H_i in a-Sn-Zn-O (Sn:Zn = 1:1), E_F at the CBM, referenced to ½H₂
functional: DFT-r2SCAN
remark: a learned potential made the glass; the activation energy is too high, to judge by measurements on In-Ga-Zn oxides
standard deviation over samples of the lowest formation energy plus long-range migration barrier, charge +1: 0.06 eV